Calculated properties

near-interface regular Si–O bond, a-Al2O3 on a-SiO2, 0.4 Å into the amorphous Al2O3 from interface 1, total charge 0, reaction: among the atoms of Si-O + a free H atom, a step that breaks Al-O, Al-O and Al-O and forms Al-O and O-H by RPBE (remark: one path at one site in one model; a more direct path may be much lower; not checked against measurements) -> energy of the transition state relative to the neutral site alone and a free H atom 1.43 eV